Mn_Ti in tetragonal SrTiO3 in I4/mcm, No. 140 (charge -2, spin 5/2, about Ci symmetry, nucleus: Mn with 6 O at 2.08 to 2.09 Å, part of the defect and with the most spin) was studied in DD-PBE0 on HSE06 geometries (remark: transition-metal guests' couplings missed their lab check; some of the distortion may be the host's own; the orbital term is left out, and may be large), where its isotropic hyperfine constant a of ⁵⁵Mn equals -150 MHz and its ⁵⁵Mn dipolar HFC constant (A∥ − A_iso)/2 equals 0.36 MHz.
Mn_Ti in rutile TiO2 in P42/mnm, No. 136 (charge -1, spin 2, about D2h symmetry, nucleus: Mn with 6 O at 1.94 to 2.09 Å, part of the defect and with the most spin) was studied in DFT-HSE06 (remark: transition-metal guests' couplings missed their lab check; the orbital term is left out, and may be large), where its isotropic hyperfine constant a of ⁵⁵Mn equals -130 MHz and its ⁵⁵Mn dipolar HFC constant (A∥ − A_iso)/2 equals 31.2 MHz.
Within DFT-HSE06, Mn on Ga's site next to P on N's site in wurtzite GaN in P63mc (charge +1, spin 3/2, about Cs symmetry, nucleus: Mn with 3 N at 1.88 to 1.89 Å and 1 P at 2.21 Å, part of the defect and with the most spin) (remark: transition-metal guests' couplings missed their lab check; the orbital term is left out, and may be large) is found to have an isotropic hyperfine constant a of ⁵⁵Mn of -67.4 MHz and a ⁵⁵Mn dipolar HFC constant (A∥ − A_iso)/2 of -8.86 MHz.